Calculated properties

- InGaS2 (R3m), +1% biaxial strain in the (0001) plane: PBE+D3(BJ) mean electron effective mass 0.15 m_e
- Ba2SrTi3O9 (Amm2): rSCAN mean electron effective mass 0.73 m_e
- fluorite CdF₂ (Fm3̄m): r2SCAN mean electron effective mass 0.40 m_e; vs experiment: electron mass = 0.4 m_e
- Se1 Sn1, two-dimensional (2D) nanosheet, strained +1% along both in-plane axes: r2SCAN (remark: doubtful: it relaxed to a cell whose proportions differ from the given one's by over 8%) mean electron effective mass 0.22 m_e
- MgZn2O3 (Imm2): RPBE mean electron effective mass 0.25 m_e
- Sn2GeSiO8 (Cmm2), -3.6% biaxial strain in the (010) plane: PBEsol mean electron effective mass 0.28 m_e
- Al2 Ba1 Hf1 O6 (R32), P = 3 GPa: PBE mean electron effective mass 0.53 m_e
- W4Se5Te3 (Pm): r2SCAN+D3(BJ) (remark: doubtful) mean electron effective mass 0.50 m_e